Calculated properties

[r2SCAN+rVV10] free-standing (011) slab of polar orthorhombic (Pca21) Hf0.5Zr0.5O2 with 4 cation layers, P ∥ c, alternating Hf/Zr planes, 1 × (OH⁻ on the P+ face, H⁺ on the P− face) adsorbed per 37 Å² (remark: not checked against measurements; the bare film is only metastable; sensitive to the arrangement of H): ionization potential change ΔI compared with the bare slab (bulk valence band top to vacuum level, both faces averaged) = 0.20 eV
[r2SCAN+rVV10] free-standing (010) slab of polar orthorhombic (Pca21) HfO2 with 6 cation layers, P ∥ c, 2 HF(ads) per face, 26 Å² cell (remark: not checked against measurements; the bare film is only metastable; sensitive to the arrangement of H): ionization potential change ΔI compared with the bare slab (bulk valence band top to vacuum level, both faces averaged) = 0.14 eV